DFT results

r2SCAN+rVV10 gives fcc Cu(110) deposited on face-centered cubic Au(110), coincidence cell 3 a work of separation W_sep of 3.04 J/m², a closest atomic contact across the interface of 2.49 angstrom and a ΔΦ (Cu relative to Au) of -0.481 eV.